Calculated properties

Compound, Space group, Case, Functional, Remark, Result, lab value
monoclinic RbB2F7, C2, (010)-oriented surface, DFT (r2SCAN), -, surface energy 0.12 J/m², -
stannite Cu2HgSiTe4, I-42m, -, r2SCANh, -, formation energy -0.20 eV per atom, -
orthorhombic Na2Se2O7, Pnma, -, hybrid DFT (HSE06), -, calculated band gap 5.43 eV, -
orthorhombic YMnB2, Pnma, -, DFT-PBEsol, -, formation energy -0.49 eV per atom, -
orthorhombic Ca4P2Se, Pnma, -, DFT (r2SCAN), -, calculated least direct gap 1.77 eV, -
half-Heusler YAuSn, F-43m, -, DFT (r2SCAN), -, density 8.95 g/cm³; energy above competing phases -176 meV/atom; cohesive energy 4.56 eV/atom, -
CdI2-type CoBr2, -, (01-13)-oriented surface, r2SCAN+rVV10, -, surface energy 0.44 J/m², -
Ta4V5B8, I4/m, -, DFT (r2SCAN), -, net magnetic moment 0.00 μB per atom, -
orthorhombic Cu3PdSbSe5, P2_12_12_1, spin-paired calculation, r2SCAN+rVV10, -, volume 21.4 Å³ per atom, -
cubic Mn22AgB6, Fm-3m, -, DFT (r2SCAN), -, formation energy -0.13 eV per atom, -
orthorhombic MoTcP2, Pmm2, -, DFT (r2SCAN), -, shear modulus 116 GPa; Young's modulus 299 GPa, -
Mo2O5, C2/c, "double counting: following, kelvin: 600", "r2SCAN+DMFT at 600 K, paramagnetic", -, paramagnet's largest lasting local moment along one axis by DMFT 2.50 μB; largest instantaneous local moment along one axis by DMFT 2.73 μB, -
monoclinic K3NaAg4(NO3)4F4, Pm, (100)-oriented surface, DFT (r2SCAN), -, surface energy 0.27 J/m², -
SrSnNbN3, P21/c, -, r2SCAN+rVV10, -, volume 16.1 Å³ per atom, -
monoclinic BiMnO3, P2_1/m, -, r2SCAN+U, -, shear modulus 43 GPa; Young's modulus 110 GPa, -
orthorhombic NiRuTaO6, Cmmm, -, hybrid DFT (HSE06), -, calculated least direct gap 1.97 eV; density 7.44 g/cm³; energy above competing phases 23 meV/atom, -
triclinic Tl2Sb2SeS3, P-1, -, DFT (r2SCAN), -, volume 29.7 Å³ per atom, -
Ti(CO3)2, R-3, -, r2SCAN+rVV10, -, formation energy -2.00 eV per atom, -
monoclinic Mn3PdP4, P2_1/m, -, DFT (r2SCAN), -, formation energy -0.50 eV per atom, -
La2Mg2Te5, P-4m2, -, "PET-MAD, harmonic, on a structure that the potential relaxed and DFT didn't", -, "lowest optical phonon at Γ (negative if imaginary) by a learned potential 5 cm⁻¹; highest phonon at Γ without the LO shift by a learned potential 297 cm⁻¹; lowest phonon among the waves that double the cell (negative if imaginary) by a learned potential 2 cm⁻¹; most imaginary phonon (negative, or 0 if there is none) by a learned potential 0 cm⁻¹; top of the phonon spectrum by a learned potential 297 cm⁻¹; mean phonon frequency by a learned potential 122 cm⁻¹", -
hexagonal ZnO, P6_3/mmc, -, hybrid DFT (HSE06), -, calculated least direct gap 2.60 eV, ZnO (P63mc): band gap 3.2 eV (bulk)
monoclinic WSi2O7, P2_1, -, r2SCAN+rVV10, -, density 4.49 g/cm³; energy above competing phases 34 meV/atom; cohesive energy 6.53 eV/atom, -
triclinic Ba4Lu2O4(O2)3, P-1, -, hybrid DFT (HSE06), -, formation energy -2.51 eV per atom, -
YCrNbO7, P-1, -, r2SCAN+rVV10, -, calculated least direct gap 3.05 eV, -
monoclinic Sc2Ge2Te5, Cm, -, r2SCAN+rVV10, -, formation energy -0.81 eV per atom, -
orthorhombic VCoP, Pnma, -, DFT (r2SCAN), -, Young's modulus 353 GPa, -
triclinic Bi2FeO5, P1, -, r2SCAN+U+rVV10, -, largest atomic moment 3.95 μB; magnetisation 0.00 T; lead of parallel spins over the best other order -119 meV per magnetic atom, -
tetragonal Li18Rh4Be3H15, I4mm, -, DFT (r2SCAN), -, formation energy -0.43 eV per atom, -
MnOF, Pmmn, -, hybrid DFT (HSE06), -, calculated band gap 1.13 eV, -
monoclinic CuFeInO4, Cm, -, r2SCAN+U, -, density 6.04 g/cm³; energy above competing phases 42 meV/atom, -
sulvanite-type Cu3TaSe4, -, -, r2SCAN+rVV10, -, net magnetic moment 0.00 μB per atom, -
tetragonal Sm2CrCo3Si4, P-4m2, "double counting: fixed, bands: r2scan, kelvin: 600", "r2SCAN+DMFT at 600 K with a fixed double counting, paramagnetic", 4f levels left out; 4f moments left out, paramagnet's gap by DMFT 0.0 eV; lasting local moment by DMFT 1.95 μB; instantaneous local moment by DMFT 2.66 μB, -